Computed values

* polar orthorhombic (Pca21) ZrO2 with Al on 12.5% of the cation sites and compensating vacancies on 3.12% of the O sites, with the dopants filling adjacent cation planes in turn, normal to the polar phase's c axis, stress-free, Zr28Al4O62 cell, uniform polarization reversal through the tetragonal structure: HSE06 on r2SCAN+rVV10 geometries (remark: not checked against measurements; the polar phase is strongly distorted; the reversed state isn't stable) barrier toward the tetragonal phase 8.7 meV per formula unit
* polar orthorhombic (Pca21) ZrO2 with Y on 12.5% of the cation sites, Ge on 6.25% of the cation sites and compensating vacancies on 3.12% of the O sites, stress-free, one quasi-random Zr26Y4Ge2O62 cell, uniform polarization reversal through the tetragonal structure: HSE06 on r2SCAN+rVV10 geometries (remark: not checked against measurements; the polar phase is strongly distorted; the tetragonal structure is distorted; the reversed state isn't stable) barrier toward the tetragonal phase 10.5 meV per formula unit